Within GGA-PBEsol, InGa7Se8 [P-42m] is found to have a calculated density of 5.633 g/cm³, a ⟨dNN⟩ of 2.626 Å, an a-axis length of 7.590 Å, a lattice parameter c of 6.318 Å, an avg. distance from In to its 4 NNs of 2.593 Å and an avg. distance from Ga to its 4 NNs of 2.854 Å.